Simulation summary

When the point defect Sc_Ta in tantalum molybdenum nitride TaMoN (space group P4/nmm) (substitution level 1/8) is calculated with r2SCAN-L, the density of states within about 0.4 eV of the Fermi energy is 0.271 states/eV per atom. When the point defect Pd_Ni (next to 2 Co, 3 Ni and 6 Si) in cobalt nickel silicide Co3Ni3Si4 (space group Pmm2) (substitution level 1/12) is calculated with r2SCAN+rVV10, the density of states within about 0.4 eV of the Fermi energy is 0.537 states/eV per atom, the spin polarisation near the Fermi level is -22.43 %, the total spin moment ms of the cell is 12.12 μB and the largest on-site spin moment is 1.397 μB. We ran r2SCAN on intermetallic Y2Zn2In (space group P4/mbm) and found that its density of states within about 0.4 eV of the Fermi energy is 0.668 states/eV per atom. When Ge6Si5C (space group Pmm2) is calculated with GFN1-xTB (tight binding), the density of states within about 0.4 eV of the Fermi energy is 0.086 states/eV per atom. When the point defect Ta_Ti in intermetallic TiAl7 (space group P2/m) (substitution level 1/4) is calculated with HISS, the density of states within about 0.4 eV of the Fermi energy is 0.355 states/eV per atom. When intermetallic Ta2Ir2Au (space group P4/mbm) is calculated with LDA, the density of states within about 0.4 eV of the Fermi energy is 0.609 states/eV per atom. We ran r2SCAN on CaPt4P2 (space group P42/mnm) and found that its density of states within about 0.4 eV of the Fermi energy is 0.436 states/eV per atom. When intermetallic AuIn (space group P63/mmc) is calculated with r2SCAN+SOC, the density of states within about 0.4 eV of the Fermi energy is 0.394 states/eV per atom.